{"compound": "BaS(100) [Fm-3m] with a CsPbCl3(100) [Pm-3m] overlayer", "method": "r²SCAN+rVV10", "work of separation [J/m²]": 0.493, "shortest distance across [Å]": 2.84, "interface dipole [eV]": 0.956}
{"compound": "LiF(100) [Fm-3m] grown on ZnAl2O4(100) [Fd-3m]", "method": "r²SCAN+rVV10 with HSE06 band edges", "valence offset (film less substrate) [eV]": -0.804, "conduction offset (film less substrate) [eV]": 5.01}
{"compound": "PbTe(100) [Fm-3m] with a BaTe(100) [Fm-3m] overlayer", "method": "r²SCAN+rVV10", "work of separation [J/m²]": 0.437, "shortest distance across [Å]": 3.45, "interface dipole [eV]": -0.590}
{"compound": "P213 RhSi(100) on Cm AlGa3N4(010) [wurtzite (11-20)]", "method": "r²SCAN+rVV10", "remark": "this method failed a lab check: work of separation", "work of separation [J/m²]": 1.87}
{"compound": "AlP(110) [F-43m] with a Sn2S3(101) [Pnma] overlayer", "method": "r²SCAN+rVV10", "work of separation [J/m²]": 0.288, "shortest distance across [Å]": 2.87, "interface dipole [eV]": -0.313}
{"compound": "KErTe2(0001) [R-3m] with an AlSb(111)B [F-43m] overlayer, lattice match 2", "method": "r²SCAN+rVV10", "work of separation [J/m²]": 0.659, "shortest distance across [Å]": 2.69, "interface dipole [eV]": 3.01}
{"compound": "zirconium telluride (Zr9Te8)", "space_group": "Imm2, no. 44", "method": "r²SCAN", "density [g/cm³]": 7.36, "energy above competing phases [meV/atom]": 62, "cohesive energy [eV/atom]": 5.02, "states at Fermi level [per eV per atom]": 0.17}
{"compound": "Fm-3m CaSe(100) on R-3m KDyS2(10-14)", "method": "r²SCAN+rVV10 with HSE06 band edges", "remark": "4f levels left out", "valence offset (film less substrate) [eV]": 0.643, "conduction offset (film less substrate) [eV]": 0.328}